Simulation summary

Compound & Case & Theory & Remark & Result \\
\hline
amorphous InGaZnO$_{4}$ generated with a cooling rate of 270 K/ps & In atom (bonded to 5 O at 2.01 to 2.17 Å), quenched sample no. 2, free of defects & LAK on r²SCAN geometries & such values missed their lab check, which had only other elements; a learned potential made the glass; the sign means little, as η is near 1 & QCC C_Q for In-115 -181 MHz \\
amorphous indium zinc oxide with an atomic In:Zn ratio of 1:1 & In atom (bonded to 6 O at 2.11 to 2.54 Å), quenched sample no. 1, free of defects & HSE06 on r²SCAN geometries & such values missed their lab check, which had only other elements; a learned potential made the glass & QCC C_Q for In-115 262 MHz \\
amorphous 5:1:3 indium-gallium-zinc oxide & In atom (bonded to 5 O; 2.95 Å from the defect) at an O vacancy (charge +2; the missing O was bonded to 1 Ga and 2 Zn; nearest metals Zn at 2.4 Å, Zn at 2.5 Å, Ga at 2.7 Å, In at 2.9 Å and Ga at 3.4 Å) & HSE06 on r²SCAN geometries & such values missed their lab check, which had only other elements; a learned potential made the glass & QCC C_Q for In-115 271 MHz \\
In$_{2}$O$_{3}$ in the amorphous state & In atom (bonded to 5 O; 3.10 Å from the defect) at interstitial H (charge +1; as a hydroxyl; nearest metals In at 2.6 Å, In at 2.6 Å, In at 2.7 Å, In at 3.1 Å and In at 3.3 Å) & DFT-r2SCAN & such values missed their lab check, which had only other elements; a learned potential made the glass & QCC C_Q for In-115 185 MHz; asymmetry parameter η of the electric field gradient tensor 0.49 \\
amorphous 2:1:1 indium-gallium-zinc oxide & In atom (bonded to 6 O; 2.61 Å from the defect) at interstitial H (charge -1; as a hydroxyl; nearest metals In at 2.6 Å, In at 2.6 Å, Ga at 2.6 Å, In at 3.0 Å and In at 3.1 Å) & HSE06 on r²SCAN geometries & such values missed their lab check, which had only other elements; a learned potential made the glass; it may ionize in a larger cell; metals trap two of the electrons, and in HSE06 such forms are almost never as stable as charge +1; includes a lasting rearrangement of the glass & QCC C_Q for In-115 205 MHz \\